Computed values

clean Ag(111), ordered monolayer of the phosphonic acid C12H27O3P (R-PO(OH)2 → RPO3* + H2, R = dodecyl), coverage 4.63 molecules nm⁻², 1 per surface cell | rev-vdW-DF2 (remark: this kind of calculation missed its lab check; such tilts were far too large) | tail-group tilt (from surface normal): 38 degrees
bare Ir(111), ordered monolayer of the carboxylic acid C11H5F17O2 (R-COOH → RCOO* + ½ H2, R = 1H,1H,2H,2H-perfluorodecyl), 2.24 molecules per nm², 1 per cell | rev-vdW-DF2 (remark: this kind of calculation missed its lab check; such tilts were far too large) | tail-group tilt (from surface normal): 58 degrees
bare Al(111), ordered monolayer of the carboxylic acid C7H6O2 (R-COOH → RCOO* + ½ H2, R = phenyl), 3.63 molecules per nm², 1 per cell | rev-vdW-DF2 (remark: this kind of calculation missed its lab check; such tilts were far too large) | tail-group tilt (from surface normal): 4 degrees
pristine (100) face of TiC, ordered monolayer of the carboxylic acid C9H18O2 (R-COOH → RCOO* + ½ H2, R = octyl), coverage 5.36 molecules nm⁻², 1 per surface cell | rev-vdW-DF2 (remark: this kind of calculation missed its lab check; such tilts were far too large) | tail-group tilt (from surface normal): 25 degrees
bare Ta(110), ordered monolayer of the alcohol C8H18O (R-OH → RO* + ½ H2, R = octyl), 4.35 molecules per nm², 1 per cell | rev-vdW-DF2 (remark: this kind of calculation missed its lab check; such tilts were far too large) | tail-group tilt (from surface normal): 36 degrees
adsorbate-free monoclinic ZrO2(001) surface, ordered monolayer of the sulfonic acid C6H6O3S (R-SO3H → RSO3* + H*, R = phenyl, H* on a surface anion), coverage 3.73 molecules nm⁻², 1 per surface cell | rev-vdW-DF2 (remark: this kind of calculation missed its lab check; such tilts were far too large; includes a rearrangement of the surface) | tail-group tilt (from surface normal): 42 degrees
clean Ti(0001), ordered monolayer of the thiol C4H10S (R-SH → RS* + ½ H2, R = butyl), coverage 4.49 molecules nm⁻², 1 per surface cell | rev-vdW-DF2 (remark: this kind of calculation missed its lab check; r2SCAN+rVV10's magnetism here may be an artefact; such tilts were far too large; without spin, though the layer may be magnetic) | tail-group tilt (from surface normal): 44 degrees